Simulation summary

Calculations on Ba2SrV2O8 in R3m with HSE06 hybrid DFT yield a calculated bandgap energy of 5.36 eV.
With DFT (PBE), we obtain for BiTmBa2O6 in No. 148 (remark: 4f levels left out) a calculated bandgap energy of 1.79 eV.